First-principles data

Crystal	System	Theory	Remark	Nuclear quadrupole coupling constant C_Q of ⁷¹Ga [MHz]
amorphous Ga-Zn oxide (Ga:Zn = 5:1)	Ga atom (bonded to 4 O; 3.56 Å from the defect) at an O vacancy with one H 2.2 Å away (charge -1; as H on metal; the missing O was bonded to 2 Ga and 1 Zn; the metals nearest to the vacant site are Ga at 1.6 Å, Ga at 1.7 Å, Zn at 2.4 Å, Ga at 3.0 Å and Ga at 3.1 Å)	LAK on r2SCAN geometries	such values missed their lab check; a learned potential made the glass; metals trap two of the electrons	-12.1